model 3 of the (Si2O)≡Si• dangling bond near the Si(001)/SiO2 interface, 0.7 Å into the Si from interface 2, total charge -1, reaction: Si-H + H in a bond of the channel → bare Si + H2 | hybrid DFT (HSE06) (remark: one path at one site in one model; the bonds that change differ from those named; this method missed its lab check) | energy of the initial state relative to the neutral dangling bond alone, H2 in the gas and an electron at the conduction edge of Si: -0.01 eV